First-principles data

MACE-MPA-0 (machine-learned potential) predicts that a (010) slab of Cu₃Co (C2/m) (thickness t = 4.9 Å) has a surface energy per unit area of 1.7 J/m².

WC predicts that rutile vanadium(IV) oxide (P4₂/mnm) has a D(E) averaged from about 0.4 eV below to about 0.4 eV above EF of 0.532 states/eV per atom, a DOS spin polarization near EF of 85.86 % and a largest atomic spin magnetic moment of 1.019 Bohr magnetons.

r²SCAN predicts that a (100) slab of Ga₂PdIrSr (P4/nmm) (thickness t = 4.3 Å) (remark: doubtful) has a D(E) averaged from about 0.2 eV below to about 0.2 eV above EF of 0.501 states/eV per atom.

HISS predicts that a (100) slab of HfAsP (P4/nmm) (thickness t = 3.6 Å) (remark: doubtful: it includes the strain energy of another functional's geometry) has a surface energy per unit area of 0.8 J/m².

DFT-LDA gives a Sb substitutional on Te in TaK₃SeTe₃ (R3m) (1 of 12 replaced) (remark: doubtful: it includes the strain energy of another functional's geometry) a substitution energy E_sub of 2.1 eV.

GGA-PBEsol predicts that a (100) slab of Pd₃Ta (P2₁/m) (thickness t = 9.5 Å) has a surface energy per unit area of 2.1 J/m².

HISS gives a sheet of GeO (Pmn21) (4 layers) a computed electronic band gap of 2.4 eV.

r²SCAN gives the (10-11) surface of In2Au2Sn (P-3m1) (10.1 Å film) a D(E) averaged from about 0.2 eV below to about 0.2 eV above EF of 0.404 states/eV per atom.

GGA-PBEsol gives a neutral Cu-on-Sc antisite defect in InCu₂ScO₄ (R3̄m) (32-atom supercell, referenced to the pure elements) a formation enthalpy of 8.2 eV.

GAM gives substitutional Se (site 1 of 2) in germanium-III (1 of 48 replaced) (remark: doubtful: it includes the strain energy of another functional's geometry) a substitution energy E_sub of 0.8 eV.

PET-OMat-S (machine-learned potential) gives a neutral Ba vacancy (next to 2 Al and 10 Ga) in Ba2Ga3Al (Fmmm) (24-atom cell, from the pure elements) a formation enthalpy of 2.6 eV.

GGA-PBEsol gives Zn₃Mg₃Ni₄Sr₂ (Cmmm) a transverse elastic wave velocity in the polycrystal of 2.635 km/s and a Debye characteristic temperature from elastic data of 334.9 K.

r2SCAN+rVV10 gives a neutral Ga-site vacancy (site 2 of 3) in Ga₄AgIr₃La₂ (P4̄m2) (calculated in a cell of 30 atoms) a D(E) averaged from about 0.4 eV below to about 0.4 eV above EF of 0.601 states/eV per atom.

GGA-PBEsol gives a (001)-oriented film of NbTi₂Ge₆ (thickness ≈ 14 Å, indexed as {0001} in the underlying hexagonal cell, Hf substituted for the outermost Ti) a vacuum work function of 3.8 eV.

HSE gives α-potassium octahydridotriborate a computed largest Eg near the Fermi energy of 7.426 eV and a computed E_LUMO − E_HOMO of 7.426 eV.

DFT-LDA predicts that a B substitutional on Se in NaCl-type scandium monoselenide (1 of 16 replaced) (remark: doubtful: it includes the strain energy of another functional's geometry) has a substitution energy E_sub of 1.8 eV.

rVV10 predicts that PtNi₅CoFe (Immm) has a D(E) averaged from about 0.4 eV below to about 0.4 eV above EF of 1.219 states/eV per atom, a DOS spin polarization near EF of -65.34 % and a largest atomic spin magnetic moment of 2.851 Bohr magnetons.

r²SCAN gives a Si substitutional on In in InTi₃N (C2/m) (1 of 6 replaced) a length of lattice vector a of 9.838 Å, a b of 4.136 Å, a c-axis length of 7.974 Å, an average of the 14 shortest interatomic distances from the doping site of 2.990 Å and a volume change per atom of -1.895 %.

r²SCAN gives the (010) surface of Y6CSe3S2 (C2/m) (17.4 Å film) a computed electronic band gap of 0.0 eV.

HSE predicts that Sb₄Te₄SeS₃ (P1) (remark: doubtful: this method may have relaxed the cell to another structure than the given one) has a formation energy per atom of -0.1 eV atom⁻¹.

PBEsol+DMFT predicts that a Cu substitutional on Mn in SnMnF₆ (P1̄) (1 of 4 replaced) has a largest paramagnetic-state d-shell local moment at long times of 4.911 Bohr magnetons and a maximum short-time (τ = 0) d-shell moment of 4.920 Bohr magnetons.

MACE-MPA-0 (machine-learned potential) predicts that CoIr₂Ru (I4/mmm) has a GH of 194.9 GPa, a modulus of elasticity (Hill average) of 488.5 GPa, a single-crystal elastic constant C11 of 515.2 GPa, a single-crystal elastic constant C12 of 238.7 GPa, a single-crystal elastic constant C13 of 225.4 GPa and a single-crystal elastic constant C33 of 558.9 GPa.

HSE06+D3(BJ) predicts that Ni₃RhSe₈ (P3̄m1) has a D(E) averaged from about 0.4 eV below to about 0.4 eV above EF of 0.216 states/eV per atom.

GGA-PBEsol predicts that Co₄Er₄BC₃ (Fmmm) has a formation energy per atom of -0.2 eV atom⁻¹.

GGA-PBEsol predicts that NbFr₂Br₆ (Fm3̄m) has a computed electronic band gap of 0.0 eV.

MACE-MPA-0 (machine-learned potential) gives a Zn substitutional on Co in Al₂Ni₂PtCo (P4mm) (1 of 4 replaced) a substitution energy E_sub of 0.1 eV.

mTASK gives a (010) slab of Si₂GeSn (Fmm2) (H-passivated thin film, t = 14.5 Å) a conduction band minimum below the vacuum level of 3.0 eV.

r2SCAN+D3(BJ) gives a K substitutional on Ag (8-fold site) in CuAg₂AsO₄ (P1) (1 of 10 replaced) a substitution energy E_sub of -3.0 eV.

r2SCAN+rVV10 gives a (110) slab of CoFe₂Ge (F4̄3m) (thickness t = 4.0 Å) (remark: doubtful) a D(E) averaged from about 0.2 eV below to about 0.2 eV above EF of 0.733 states/eV per atom and a DOS spin polarization near EF of -27.14 %.

GGA-PBEsol gives ZnMgSiGeO₆ (Cm) an atomic volume of 9 Å^3/atom.

HSEsol gives a (100) slab of NbRbFr₂Te₄ (I4̄2m) (thickness t = 13.8 Å) (remark: doubtful: the cells may differ in a second way, such as a distortion that only some of them made, so their differences needn't come from the stated change) a computed direct gap Eg,dir of 1.762 eV.

HSE gives a (100) slab of MoV (P4/nmm) (thickness t = 12.2 Å) (remark: doubtful: the cells may differ in a second way, such as a distortion that only some of them made, so their differences needn't come from the stated change) a D(E) averaged from about 0.2 eV below to about 0.2 eV above EF of 0.665 states/eV per atom.